DFT results

With r2SCAN, we obtain for orthorhombic ordered Hf0.125Zr0.625Ti0.25 (space group Immm, No. 71) an average volume of hafnium atoms by Bader partitioning of 23.1 Å^3, an average volume of zirconium atoms by Bader partitioning of 22.1 Å^3 and an average volume of titanium atoms by Bader partitioning of 20.4 Å^3.

Calculations on monoclinic Ge2VO6 (space group P2_1/c, No. 14) with r2SCAN+U yield an average volume of germanium atoms by Bader partitioning of 7.4 Å^3, an average volume of vanadium atoms by Bader partitioning of 7.1 Å^3 and an average volume of oxygen atoms by Bader partitioning of 14.9 Å^3.

Calculations on orthorhombic Cd2PaPuO8 (space group Cmmm, No. 65) with r2SCAN yield an average volume of cadmium atoms by Bader partitioning of 14.3 Å^3, an average volume of protactinium atoms by Bader partitioning of 16.6 Å^3, an average volume of plutonium atoms by Bader partitioning of 13.3 Å^3 and an average volume of oxygen atoms by Bader partitioning of 14.2 Å^3.

With r2SCAN+rVV10, we obtain for rhombohedral Ca4CdTe5 (space group R-3m, No. 166) an average volume of calcium atoms by Bader partitioning of 14.7 Å^3, an average volume of cadmium atoms by Bader partitioning of 20.0 Å^3 and an average volume of tellurium atoms by Bader partitioning of 46.5 Å^3.

With r2SCAN, we obtain for rhombohedral Sc3Ni8Pd (space group R3m, No. 160) an average volume of scandium atoms by Bader partitioning of 10.3 Å^3, an average volume of nickel atoms by Bader partitioning of 13.5 Å^3 and an average volume of palladium atoms by Bader partitioning of 17.8 Å^3.

Calculations on orthorhombic La2Pd3Ga5 (space group Ibam, No. 72) with r2SCAN yield an average volume of lanthanum atoms by Bader partitioning of 22.1 Å^3, an average volume of palladium atoms by Bader partitioning of 21.5 Å^3 and an average volume of gallium atoms by Bader partitioning of 17.4 Å^3.

Calculations on CaNi2Zn10 (space group Fmmm) with r2SCAN yield an average volume of calcium atoms by Bader partitioning of 13.1 Å^3, an average volume of nickel atoms by Bader partitioning of 13.4 Å^3 and an average volume of zinc atoms by Bader partitioning of 15.0 Å^3.

Calculations on triclinic Cr(C3H6O)2(SCN)2 (space group P-1, No. 2) with r2SCAN+rVV10 yield an average volume of nitrogen atoms by Bader partitioning of 17.6 Å^3, an average volume of hydrogen atoms by Bader partitioning of 6.3 Å^3, an average volume of chromium atoms by Bader partitioning of 10.5 Å^3, an average volume of carbon atoms by Bader partitioning of 9.7 Å^3, an average volume of oxygen atoms by Bader partitioning of 16.4 Å^3 and an average volume of sulfur atoms by Bader partitioning of 30.0 Å^3.